First-principles data

Crystal; Space group; Case; Functional; Result
InClBr2; P1; -; r²SCAN+D3(BJ); theoretical Eg^dir 3.375 eV
TiRuAl2; P4/mmm; -; r2SCAN meta-GGA; θD^el 539.0 K
IrTeBr; P3m1, trigonal; in the unit cell of IrTeCl; r²SCAN0; theoretical E_gap 2.5 eV
Y2Ga2AlN5; R-3m; on the lattice of Y2Sc2AlN5; GGA-PBEsol; lowest zone-centre optic mode frequency (negative when imaginary) -213.6 cm⁻¹
PdCuO2 (palladium copper oxide); C2/m, monoclinic; -; PBEsol+DMFT; theoretical E_gap 0.0 eV
AuCuGa2TeSe3; Cm; -; PET-MAD-S 1.6+D3(BJ) (machine-learned potential); ΔEf -0.4 eV atom⁻¹
Mg-Pt compound MgPt5; Cmmm, orthorhombic; uniaxial strain ε = -0.75% along [100]; r2SCAN meta-GGA; theoretical E_gap 0.0 eV
IrSeF; R3m; -; PET-MAD-S 1.6+D3(BJ) (machine-learned potential); highest zone-center phonon frequency of the computed cell 302.5 cm⁻¹